{"formula": "orthorhombic Nb2Ti2MoWCo2", "sg": "Pma2", "case": "2:2 superlattice", "xc": "r2SCAN", "average distance between W and its 14 nearest neighbours [angstrom]": 2.884}